First-principles data

| Compound | Symmetry | System | Method | Remark | Result | expt. |
|---|---|---|---|---|---|---|
| solid Ni(C12H28NP2Te)2 (C12H28NP2Te has SMILES CC(C)P(N=P([Te-])(C(C)C)C(C)C)C(C)C) | - | molecular crystal, space group P-1, Z = 1 in the primitive cell | rev-vdW-DF2 | - | density 1.660 g/cm³; lowest optical phonon wavenumber at Γ 30 cm-1 | - |
| platinum silicide | Pnma, orthorhombic | (201) surface plane, outer planes as cut: Pt/Si/Pt/Pt at depths of 0.0/0.2/0.3/1.3 Å, axes: 5.7 × 3.6 × 6.0 Å | optB88-vdW//rev-vdW-DF2 | not checked against measurements | work function 5.34 eV | PtSi (Pnma): work function = 4.97 eV |
| amorphous multicomponent oxide with In, Ga and Zn cations in a mole ratio of 4:2:3 | - | O atom (bonded to 2 In and 1 Ga; 3.63 Å from the defect) at an O vacancy (charge 0; the missing O was bonded to 2 In and 2 Zn; nearest metals In at 1.7 Å, In at 2.2 Å, Zn at 2.2 Å, Zn at 2.6 Å and In at 3.4 Å) | r2SCAN | not checked against measurements; a learned potential made the glass; with the core hole its sign may differ | initial-state O 1s binding-energy shift (relative to its element's mean in the defect-free film) -0.31 eV; initial-state O 1s binding-energy shift (relative to the same atom without the defect) 0.08 eV | - |
| V_O + 2 F near the a-Al2O3/a-InGaZnO4 interface | - | 1.6 Å into the a-InGaZnO4 from interface 2 | HSE06 | one site in one model; includes a wider rearrangement of the stack; a lower structure may be missing; not checked against measurements | binding energy (positive if bound) relative to 2 separate atoms of interstitial F 6.3 Å into the amorphous InGaZnO4 (Fermi level at the VBM of amorphous InGaZnO4) -4.18 eV; binding energy (positive if bound) relative to 2 separate atoms of interstitial F 6.3 Å into the amorphous InGaZnO4 (Fermi level at mid-gap of amorphous InGaZnO4) 1.07 eV; binding energy (positive if bound) relative to 2 separate atoms of interstitial F 6.3 Å into the amorphous InGaZnO4 (Fermi level at the CBM of amorphous InGaZnO4) 1.33 eV | - |
| amorphous In-Zn oxide (In:Zn = 1:3) | - | O atom (bonded to 1 In and 3 Zn at 1.97 to 2.14 Å), defect-free, quenched sample 3 | LAK on r²SCAN geometries | such values missed their lab check; a learned potential made the glass | quadrupole coupling C_Q of ¹⁷O -2.10 MHz | - |
| the reaction Al(CH3)3I* → Al(CH3)3* + I* on Al-terminated Al3Ta(110) | - | - | optB88-vdW//rev-vdW-DF2 | this method puts whole depositions too far uphill | reaction energy (each species adsorbed separately) -0.36 eV | - |
| cadmium | P6_3/mmc, hexagonal | shear displacement of 1/3[-1-123] across the (11-22) slip plane | RPBE on r²SCAN geometries | not checked against measurements | unstable stacking fault energy (relaxed only along the normal) 272 mJ/m² | - |
| NH2 adsorbed on diamond(100)-(2×1), with one H on each dimer atom | - | coverage 0.99 per nm², intact | ωB97M-V//r²SCAN+rVV10 | not checked against measurements | adsorption energy (negative if bound) -0.14 eV | - |
| amorphous InGaZnO4 (cooled at 270 K/ps) | - | O atom (neighbours Zn at 2.00 Å (which has 4 O), In at 2.04 Å (5 O), Ga at 2.04 Å (5 O), In at 2.33 Å (5 O); 2.92 Å from the defect) at an O vacancy (charge 0; the missing O was bonded to 2 In and 2 Zn; nearest metals Zn at 1.7 Å, In at 1.9 Å, In at 2.1 Å, Zn at 2.6 Å and Zn at 3.2 Å) | r²SCAN with half a core hole | such values missed their lab check; a learned potential made the glass | shift of the onset of the O K-edge absorption (relative to the same atom without the defect) -1.07 eV; shift of the centroid of the O K-edge absorption (relative to the same atom without the defect) -0.16 eV | - |
| amorphous SiO2 on amorphous InGaZnO4 | - | In atom (bonded to 5 O at 2.02 to 2.26 Å; 0.7 Å into the amorphous SiO2 from the interface) in a stack | r²SCAN ΔSCF on HSE06 geometries | atoms' shifts narrowly missed their lab check; one small model of the interface; includes this model's interface dipole | core-level In 3d binding-energy shift (relative to the mean line inside the amorphous InGaZnO4) 0.63 eV | - |
| polar orthorhombic (Pca21) Hf0.5Zr0.5O2 with Ta on 6.25% of the cation sites and N on 3.12% of the anion sites | - | fully relaxed at zero stress, one Hf15Zr15Ta2O62N2 special quasirandom structure, uniform switching path that exchanges the polar and spacer layers | r²SCAN+rVV10 | - | mean travel of the anions relative to the cations 0.566 Å; effective charge of an anion over its travel -1.98 e | - |
| gas-phase dissociative electron attachment e⁻ + MoCp2Br2 → MoCpBr2⁻ + Cp | - | - | r²SCAN-D4//ωB97X-D3(BJ) | not checked against measurements | thermochemical threshold energy at 0 K 0.67 eV | - |
| Cr–Sr pair (neutral atoms, isolated) | - | state: lowest found, energy reference: free atoms | scalar-relativistic r²SCAN | not checked against measurements | interaction energy (2 Å apart) 2.431 eV; interaction energy (2.2 Å apart) 1.428 eV; interaction energy (2.4 Å apart) 0.598 eV; interaction energy (2.6 Å apart) 0.030 eV; interaction energy (2.8 Å apart) -0.309 eV | - |
| Co(0001) at full monolayer H* coverage on fcc sites | - | aniline adsorbed, A = 0.84 nm² per cell | RPBE//r²SCAN+rVV10 | not checked against measurements | molecular adsorption energy (negative if bound) 0.37 eV | - |
| a (100) superlattice of rutile TiO2 and ZrO2 | - | 1 and 3 cation planes in turn, stress-free, space group P2, the ideal rutile cell's axes, single domain at 0 K and fixed strain | PBEsol | the same calculation in r2SCAN+rVV10 missed its lab check; the cell is polar, so this may be a frozen ferroelectric's response; undoped rutile TiO2 comes out much too soft | lowest principal static permittivity 31.8; middle principal static permittivity 37.9; highest principal static permittivity 42.2 | - |
| amorphous SiO2 with 4.1 OH per nm² | - | reaction O-H* + SiH3(NiPr2) → O-SiH2(NiPr2)* + H2 (first ligand exchange), 1.45 nm² cell | r²SCAN+rVV10 | one patch of a glass that a learned potential made | zero-point correction to the activation barrier (from the adsorbed state) -0.08 eV; zero-point correction to the transition-state energy (relative to the separated reactants) -0.06 eV; zero-point correction to the adsorption energy before reaction 0.02 eV; zero-point correction to the reaction energy (from the separated reactants to the separated products) -0.18 eV | - |
| SnO2 (P42/mnm) with W on 2.08% of the Sn sites (5.7×10²⁰ cm⁻³) | - | periodic array of neutral dopants, at the undoped r2SCAN lattice, no spin-orbit coupling | r2SCAN | not checked against measurements | share of the conduction band edge on W 2.4 %; spin splitting of the conduction band edge (minority minus majority) -0.014 eV | - |
| Mo1 Ni1 P1 | P-62m, hexagonal | crystal structure from r2SCAN | PBEsol | - | ballistic conductance per area (across the (0001) plane) 0.445 ×10¹⁵ S/m²; ballistic conductance per area (across the (10-10) plane) 0.463 ×10¹⁵ S/m²; ballistic conductance per area (across the (11-20) plane) 0.463 ×10¹⁵ S/m²; ballistic conductance per area (across the (10-11) plane) 0.459 ×10¹⁵ S/m² | - |
| HF/Y2O3(111) (bixbyite phase, coverage 6.2 nm⁻², clean starting surface) | - | surface area of 1.94 nm² per cell | r²SCAN+rVV10 | a rebuilt layer, which a real surface needn't reach | highest occupied level of the slab's upper half (relative to vacuum) -5.42 eV; lowest unoccupied level of the slab's upper half (relative to vacuum) -1.06 eV | - |
| third intermediate in the aqueous cleavage of the Si-Si bond of SiH2(OH)-SiF3 (a cluster model of silicon) by water | - | 3 further explicit waters, in pure water, associative path; at this point: with the bond broken and a new group on the center | ωB97M-V/SMD//B3LYP-D4 | - | intrinsic atomic orbital charge on the central Si 1.38 e; intrinsic atomic orbital charge on the leaving Si 0.98 e | - |
| Si-terminated CoSi2(111) with F at the transition state for inward diffusion | - | θ_F = 2.0 atoms/nm², between the lowest surface minimum and the lowest subsurface minimum at depth ≤ 2.58 Å | rev-vdW-DF2 | the saddle leads to a state with a displaced host atom | height of F above the clean surface's top atoms -1.08 Å; distance from F to the nearest Si 1.89 Å; distance from F to the nearest Co 2.03 Å; Bader charge of F -0.83 e | - |
| near-interfacial V_O center in the Al2O3 (amorphous)/β-Ga2O3(-201) stack | - | 4.4 Å from interface 2 in a-Al2O3, coordinated by 3 Al | HISS | one site in one model; shallow levels aren't counted; a nearby site is lower; a lower state of another sort isn't counted; a lower structure may be missing | stable charge with the Fermi level at the VBM of β-Ga2O3 2 e; stable charge with the Fermi level at the CBM of β-Ga2O3 1 e | - |
| an isolated pair of neutral Cl and Cs atoms | - | lowest electronic state found, head-on collision, by centre-of-mass energy | scalar-relativistic Hartree-Fock | not checked against measurements | distance of closest approach (at 1 eV) 2.141 Å; distance of closest approach (at 3 eV) 2.034 Å; distance of closest approach (at 10 eV) 1.805 Å; distance of closest approach (at 30 eV) 1.505 Å; distance of closest approach (at 100 eV) 1.171 Å; distance of closest approach (at 300 eV) 0.866 Å | - |
| unsupported AlN(110) film (NaCl structure, Fm-3m, 3 cation layers) | - | clean surface | r²SCAN+rVV10 | not checked against measurements | surface stress along the cell's 2.85 Å edge (positive if tensile) -6.70 N/m; surface stress perpendicular to the cell's 2.85 Å edge (positive if tensile) 12.39 N/m; magnitude of the shear surface stress along the cell's 2.85 Å edge 0.05 N/m | - |
| gaseous trimethyl(pyrrolidino)silane (SiMe3(NC4H8)) | - | N atom (bonded to 2 C and Si), isolated gas-phase molecule | r²SCAN on r²SCAN+rVV10 geometries | - | Bader charge of N (ground state) -1.52 e; Bader charge of N (with the core hole, counting its charge) -1.30 e | - |
| α phase of the clean GaAs(001)-c(4×4) surface | - | neutral C atom on As's site, A = 1.28 nm² per surface cell | HSE06-D3(BJ)//r²SCAN+rVV10 | r2SCAN+rVV10 missed its lab check; its electronic state is in doubt; may include the trapping of the dopant's carrier | segregation energy from the eighth atomic layer to the top atomic layer (negative if favourable) 0.00 eV; segregation energy from the eighth atomic layer to the second atomic layer (a fourfold site) (negative if favourable) -0.63 eV; segregation energy from the eighth atomic layer to the second atomic layer (a fourfold site next to two anions) (negative if favourable) 0.16 eV; segregation energy from the eighth atomic layer to the second atomic layer (a threefold site) (negative if favourable) 0.16 eV; segregation energy from the eighth atomic layer to the second atomic layer (a threefold site next to one anion) (negative if favourable) -0.12 eV; segregation energy from the eighth atomic layer to the fourth atomic layer (negative if favourable) -0.34 eV | - |
| acetic acid-induced Mo–O scission in MoO2(OH)-OMoO2OH (a cluster mimicking MoO3) in aqueous medium | - | 3 additional explicit H₂O, etchant at 1 mol L⁻¹, path starting with binding of the new group at the metal center | ωB97M-V/SMD//B3LYP-D4 | this method missed its lab check; rough, as its top isn't a saddle; B3LYP-D4 and ωB97M-V disagree, so the saddle may be misplaced; the metal has fewer neighbors than in many solids, so may react far more easily than its film; the metal may hold too few waters; ωB97M-V's barriers on metals are below measured ones; forms with a further bridge, which can be much lower, were left out | Gibbs energy barrier at 25 °C (largest rise from the reactants or any minimum reached first) 67.3 kJ/mol; log10 of the Eyring rate per bond in s⁻¹ (25 °C, 1 mol/L of etchant) 1.0 | - |
| splitting of a free Si(SiH3)Cl molecule into neutral Si(SiH3) and Cl fragments | - | - | B2GP-PLYP-D3(BJ)//ωB97X-D3(BJ) | not checked against measurements | bond dissociation energy at 0 K 4.26 eV | - |
| β-Si3N4(0001) with mixed OH/NH termination (6.0 and 6.0 groups per nm², respectively) | - | bis(cyclopentadienyl)dimethylhafnium adsorbed, A = 1.50 nm² per cell | rev-vdW-DF2//r²SCAN+rVV10 | not checked against measurements; the slab has a lower form | molecular adsorption energy (negative if bound) -0.58 eV | - |
| clean W(110) surface | - | reaction HfCl4 → HfCl3* + Cl* at a full inhibitor layer of pyridine (bound by pyridine → C5H4N* + ½ H2; 4.7 per nm²), less one molecule per cell,, A = 1.48 nm² per cell | r²SCAN+rVV10 | the inhibitors move aside, over an unknown barrier | reacting Hf-Cl distance at the transition state 3.40 Å; reacting Cl-W distance at the transition state 2.43 Å | - |
| a Si dangling bond (backed by two Si and one O) near the interface of Al2O3 on Si(001) | - | 0.6 Å into the Si from interface 1, the upper (001) face of Si against Al2O3, total charge 0, reaction: Si• + HF → Si-F + H | HSE06 | one path at one site in one model; a route with other bond changes is lower; the released atom ends up bonded, not free; not checked against measurements | energy of the transition state relative to the neutral dangling bond alone and HF in the gas 1.15 eV | - |
| gaseous Ti(OiPr)3⁻ | - | singlet, anion of: triisopropoxotitanium | ωB97M-V//ωB97X-D3(BJ) | - | electronic energy of the triplet relative to the singlet 0.27 eV | - |